At the r2SCAN+rVV10 level, (111)-oriented polar orthorhombic ZrO2 (space group Pca2_1) between short-circuited (0001)-oriented ruthenium electrodes (6 cation planes thick, hcp Ru strained to fit the film, abrupt single-domain model, polarization counted from cubic fluorite, with 1 O added for each outermost cation at its top interface, polarized toward the top interface) (remark: not checked against measurements) shows an E⊥ in the film (normal to the film plane, negative if opposing P) of 3.5 MV/cm. At the RPBE//rev-vdW-DF2 level, HCl* → Cl* + H* on NiSi2(111), Si termination, Ni precoverage 15.6 nm⁻² (1.15 nm² cell) shows an activation energy from the adsorbed reactant of 0.14 eV, a reverse activation energy relative to the separately adsorbed products of 0.58 eV and an apparent activation barrier, referenced to the gas-phase reactant of 0.14 eV. At the optB88-vdW//rev-vdW-DF2 level, the reaction HCOOH* → HCO* + OH* on Ir(111) precovered with 2.5 Me-amd per nm² (1.61 nm² cell, Me-amd: N,N'-dimethylacetamidinate) (remark: the same calculation in rev-vdW-DF2 missed its lab check on clean surfaces' barriers; any barrier to entering the layer is left out) shows an apparent activation barrier, referenced to the gas-phase reactant of -0.49 eV. At the PBEsol on rescaled r2SCAN geometries level, the Ti-F pair (Ti on Ru's site and F off-centre on a vacant Ru site) in Ru (P63/mmc) (96-site supercell, 3.11 Å apart, on lattice sites 2.65 Å apart, sharing no host neighbours, F beside 3 Ru) (remark: the same calculation in r2SCAN missed its lab check on indium's pairs in Cu and Ag; may include binding to the vacancy beside F; the interaction reaches far, so further shells and periodic images may matter) shows a binding energy Eb (positive values indicate an attractive interaction) of 0.100 eV.